Calculated properties

cubic ZnS (zinc sulfide) (F-43m, #216), S-site Cl in the core of the 30° S-core Shockley partial, Burgers vector 1/6⟨112⟩, line along ⟨110⟩, glide plane (111), core structure: glide set, unreconstructed, one defect per 15.2 Å of line by DFT (r2SCAN) → shortest bond length of Cl at the dislocation core in the +1 charge state 2.38 angstrom, Löwdin charge on Cl at the dislocation core in charge state +1 -0.63 e, separation between the most favourable binding site and the centre of the dislocation core in charge state +1 0.5 angstrom, excess Voronoi volume, in the undecorated dislocation core, of the lowest-energy site for defect charge +1 10.1 %